Compound; System; Method; Remark; Result
amorphous GaZnO_x (Ga/Zn = 1/2); Zn atom (bonded to 5 O at 1.96 to 2.30 Å), melt-quench model no. 3, without defects; HSE06 on r2SCAN geometries; "such values missed their lab check; a learned potential made the glass"; electric quadrupole interaction constant C_Q(⁶⁷Zn) 20.1 MHz
amorphous GaZnO_x (Ga/Zn = 1/5); "Zn atom (bonded to 4 O; 2.29 Å from the defect) at interstitial H (charge -1; as a hydroxyl; nearest metals Zn at 2.3 Å, Zn at 2.3 Å, Zn at 2.4 Å, Zn at 2.6 Å and Zn at 2.9 Å)"; LAK on r2SCAN geometries; "such values missed their lab check; a learned potential made the glass; it may ionize in a larger cell; metals trap two of the electrons, and in HSE06 such forms are almost never as stable as charge +1; includes a lasting rearrangement of the glass"; electric quadrupole interaction constant C_Q(⁶⁷Zn) -16.6 MHz
a-InGaZnO (In:Ga:Zn = 2:3:1); "Zn atom (bonded to 4 O; 3.53 Å from the defect) at an O vacancy (charge 0; the missing O was bonded to 2 In and 1 Ga; nearest metals Ga at 1.5 Å, In at 1.7 Å, In at 2.5 Å, Ga at 2.8 Å and Zn at 3.1 Å)"; DFT-r2SCAN; "such values missed their lab check; a learned potential made the glass"; "electric quadrupole interaction constant C_Q(⁶⁷Zn) 6.9 MHz; quadrupolar asymmetry parameter η_Q 0.72"
a-InGaZnO (In:Ga:Zn = 2:1:3); Zn atom (bonded to 4 O at 1.96 to 2.01 Å), melt-quench model no. 7, without defects; HSE06 on r2SCAN geometries; "such values missed their lab check; a learned potential made the glass"; electric quadrupole interaction constant C_Q(⁶⁷Zn) 24.3 MHz
amorphous InZnO_x (In/Zn = 1/5); "Zn atom (bonded to 4 O; 2.76 Å from the defect) at interstitial H (charge +1; as a hydroxyl; nearest metals Zn at 2.3 Å, Zn at 2.4 Å, Zn at 2.8 Å, Zn at 2.8 Å and Zn at 2.8 Å)"; DFT-r2SCAN; "such values missed their lab check; a learned potential made the glass"; "electric quadrupole interaction constant C_Q(⁶⁷Zn) 24.0 MHz; quadrupolar asymmetry parameter η_Q 0.42"
amorphous GaZnO_x (Ga/Zn = 1/1); "Zn atom (bonded to 4 O; 3.94 Å from the defect) at an O vacancy (charge +2; the missing O was bonded to 1 Ga and 2 Zn; nearest metals Zn at 2.5 Å, Zn at 2.5 Å, Ga at 2.8 Å, Ga at 3.1 Å and Ga at 3.4 Å)"; HSE06 on r2SCAN geometries; "such values missed their lab check; a learned potential made the glass; includes a lasting rearrangement of the glass"; electric quadrupole interaction constant C_Q(⁶⁷Zn) 16.9 MHz
a-InGaZnO (In:Ga:Zn = 5:1:6); Zn atom (bonded to 5 O at 1.89 to 2.35 Å), melt-quench model no. 7, without defects; HSE06 on r2SCAN geometries; "such values missed their lab check; a learned potential made the glass"; electric quadrupole interaction constant C_Q(⁶⁷Zn) -30.9 MHz
amorphous InZnO_x (In/Zn = 1/1); Zn atom (bonded to 4 O at 1.98 to 2.03 Å), melt-quench model no. 5, without defects; DFT-r2SCAN; "such values missed their lab check; a learned potential made the glass"; "electric quadrupole interaction constant C_Q(⁶⁷Zn) 19.0 MHz; quadrupolar asymmetry parameter η_Q 0.14"
amorphous InZnO_x (In/Zn = 1/2); "Zn atom (bonded to 4 O; 3.20 Å from the defect) at an O vacancy holding one H (charge -1; as H on metal; the missing O was bonded to 4 Zn; nearest metals Zn at 1.7 Å, Zn at 1.8 Å, Zn at 2.3 Å, Zn at 3.2 Å and Zn at 3.4 Å)"; LAK on r2SCAN geometries; "such values missed their lab check; a learned potential made the glass; it may ionize in a larger cell; metals trap two of the electrons, and in HSE06 such forms are almost never as stable as charge +1; includes a lasting rearrangement of the glass"; electric quadrupole interaction constant C_Q(⁶⁷Zn) -16.2 MHz
amorphous Ga-Zn oxide (Ga:Zn = 2:1); "Zn atom (bonded to 4 O; 3.64 Å from the defect) at interstitial H (charge -1; as H on metal; nearest metals Ga at 1.5 Å, Ga at 2.6 Å, Ga at 2.8 Å, Ga at 3.1 Å and Zn at 3.1 Å)"; LAK on r2SCAN geometries; "such values missed their lab check; a learned potential made the glass; usually not the lowest form at this charge; includes a lasting rearrangement of the glass"; electric quadrupole interaction constant C_Q(⁶⁷Zn) 11.8 MHz
a-InGaZnO (In:Ga:Zn = 1:4:1); "Zn atom (bonded to 4 O; to 5 O without the defect; 2.24 Å from the defect) at an O vacancy (charge +2; the missing O was bonded to 1 In, 1 Ga and 1 Zn; nearest metals Zn at 2.2 Å, In at 2.4 Å, Ga at 2.7 Å, Ga at 3.2 Å and Ga at 3.8 Å)"; DFT-r2SCAN; "such values missed their lab check; a learned potential made the glass"; "electric quadrupole interaction constant C_Q(⁶⁷Zn) -10.7 MHz; quadrupolar asymmetry parameter η_Q 0.86"
amorphous In-Zn oxide (In:Zn = 5:1); "Zn atom (bonded to 3 O; to 4 O without the defect; 1.87 Å from the defect) at an O vacancy (charge 0; the missing O was bonded to 2 In and 2 Zn; nearest metals In at 1.6 Å, Zn at 1.9 Å, In at 2.2 Å, Zn at 2.7 Å and In at 3.8 Å)"; HSE06 on r2SCAN geometries; "such values missed their lab check; a learned potential made the glass; it may ionize in a larger cell"; electric quadrupole interaction constant C_Q(⁶⁷Zn) 15.7 MHz